Computed values

ThRu3C in Pm-3m | r2SCAN | reflectance (450 nm) 46 % | reflectance (550 nm) 44 % | reflectance (633 nm) 45 % | reflectance (650 nm) 45 %
Cu2V3(P5TeO20)(PO4) in P1 | r2SCAN+U | magnetic moment 0.1 μB/atom
Ag2MnPt5 in I4/mmm, No. 139 | r2SCAN | states at the Fermi level 0.60 per eV per atom
B2CNdNi2 in I4/mmm, No. 139 | r2SCAN | formation energy -0.5 eV/atom
Sr2CaRuO6 in I4/m | HSE06 | theoretical least direct gap 0.92 eV
BeBr4GaK in P2_1/m, No. 11 | r2SCAN+rVV10 shifted to the HSE06 gap | refractive index at 589 nm (nearly perpendicular to the bc plane) 1.94 | refractive index at 589 nm (along b) 1.96 | refractive index at 589 nm (at 4° from c) 1.98
CsI8NpTl2 in P-1, No. 2 | r2SCAN+U | formation energy -1.0 eV/atom
EuCu3Fe4O12 in Im-3 | r2SCAN+U | electron effective mass 16.00 m_e
CaCuLaSSe2 in Cmcm, No. 63 | r2SCAN | electron effective mass 0.78 m_e
LaZn7 in Immm, No. 71 | r2SCAN | mean Bader charge (La) 1.50 e | mean Bader charge (Zn) -0.21 e
B2CoFe4Si in I4/mcm, No. 140 | r2SCAN | unscreened plasma energy of free electrons 3.95 eV | sunlight absorbed by an opaque piece 41 % | daylight through a 10 nm film 25 % | mean interband ε2 from 800 to 2500 nm 35
Cu (copper) in P6/mmm, No. 191 | r2SCAN | mean Bader basin volume (Cu) 11.6 Å³
AgSe8Zr4 in R-3m, No. 166 | r2SCAN+rVV10 | reflectance (450 nm) 27 % | reflectance (550 nm) 39 % | reflectance (633 nm) 40 % | reflectance (650 nm) 39 %
AgCuSc2 in P4/mmm, No. 123 | r2SCAN | quadrupole coupling size (Cu) 1.53 MHz | highest NQR line (Cu) 0.765 MHz | field gradient Vzz (Ag) 0.64 ×10²¹ V/m² | field gradient's asymmetry (Ag) 0.00
Ti5MnSn3 in P63/mcm | r2SCAN | magnetic moment 0.0 μB/atom
NRe2 in P6_3/mmc, No. 194 | r2SCAN | quadrupole coupling size (N) 0.968 MHz | highest NQR line (N) 0.726 MHz